Co3 N1 Rh1 (Pm-3m), substitutional oxygen on the nitrogen site (O<sub>N</sub>), on 1 of 8 sublattice sites by r2SCAN => lattice constant a 3.765 Å, mean distance from the doped site to its 6 nearest neighbours 1.929 Å, change in volume per atom 0.213 %
Ga3Al2P4Sb (Imm2), neutral Ga-on-Al antisite (next to 2 P and 2 Sb), 50-atom cell by HSE06 => calculated widest gap near the Fermi level 1.472 eV, calculated gap between filled and empty levels 1.472 eV
N3 Nb1 Ta5 (R3), substitutional antimony on the tantalum site (Sb<sub>Ta</sub>) (site 3 of 3), on 1 of 20 sublattice sites by r²SCAN+SOC (remark: doubtful: it includes the strain energy of another functional's geometry) => substitution energy 3.4 eV
Li2CaPbCl6 (R3), neutral Pb-on-Li antisite (site 2 of 2), 30-atom cell, from the pure elements by r2SCAN => formation energy 3.6 eV
CsTiTe2 (C2/c), (001) surface, 8.8 Å film by LDA => electron affinity 3.9 eV
Co4 Ni2 Pd1 (Cm) by v2-sregTM => calculated band gap 0.0 eV
Al1 In1 Mg1 (P4/nmm), neutral indium vacancy defect (v<sub>In</sub>), 54-atom host supercell, chemical potentials taken from the elemental phases by r2SCAN => formation energy 0.4 eV
Ge6S3Se2Te (Cm), Al substituting for Ge (next to 4 S, 1 Se and 1 Te), 16.7% Al by PBEsol => lattice constant a 12.79 Å, lattice constant b 3.662 Å, lattice constant c 11.31 Å, mean distance from the doped site to its 6 nearest neighbours 2.555 Å, change in volume per atom -1.230 %
Ca1 Ir1 Y1, film with its surfaces parallel to the (110) planes, film thickness ~7 Å by vdW-DF2 => ionization energy 2.7 eV
potassium hexabromoiridate(IV) (K<sub>2</sub>IrBr<sub>6</sub>) (C2/m), (001)-oriented surface, 17.8 Å thick film by LDA => net magnetic moment 0.0 μB/atom
Br2 Cd1 Cl2 Rb2 (I4/mmm), neutral copper interstitial (Cu<sub>i</sub>), 35-atom host supercell, chemical potentials taken from the elemental phases by MACE-MPA-0 (machine-learned potential) => formation energy 1.2 eV
Heusler YCu2In (Fm-3m), (110) surface, 6.9 Å film by PBEsol => density of states within about 0.2 eV of the Fermi level 0.593 states/eV per atom